Calculated properties

Crystal; Case; Functional; Remark; Reaction energy (each species adsorbed separately) [eV]
reaction Ru(dmbd)(CO)3* + O* → Ru(CO)3* + CH3C(CH2)C(CH3)CH2O* on Ru(10-15); dmbd: 2,3-dimethylbutadiene; RPBE//rev-vdW-DF2; this method puts whole depositions too far uphill; -0.69